{"compound": "Pt2Co3In3", "space_group": "P-62m", "method": "r2SCAN meta-GGA", "cell volume per atom [Å³/atom]": 16.9}
{"compound": "NaIn3", "space_group": "Pm-3m", "method": "PET-MAD-S 1.6 (machine-learned potential)", "formation enthalpy [eV atom⁻¹]": -0.17}
{"compound": "NaBi2TaO6", "space_group": "R3", "system": "R3 order with 46% unlike pairs", "method": "HSE06 hybrid DFT", "cell volume per atom [Å³/atom]": 14.8}
{"compound": "Pd3S", "space_group": "Cmcm", "system": "-1% biaxial strain in the (010) plane", "method": "DFT (PBEsol)", "cell volume per atom [Å³/atom]": 15.0}
{"compound": "Cr3Pd", "space_group": "Pm-3n", "method": "DFT (PBEsol)", "D(E) averaged from about 0.2 eV below to about 0.2 eV above E_F [states/eV per atom]": 1.395}
{"compound": "CTe2", "space_group": "P42/mnm", "method": "r²SCAN+D3(BJ)", "cell volume per atom [Å³/atom]": 36.5}
{"compound": "Na2CuSnCl6", "space_group": "R3", "method": "DFT (PBEsol)", "D(E) averaged from about 0.2 eV below to about 0.2 eV above E_F [states/eV per atom]": 0.186}
{"compound": "Ba4SrPbN2Bi2", "space_group": "Cmmm", "method": "AM05", "formation enthalpy [eV atom⁻¹]": -0.77}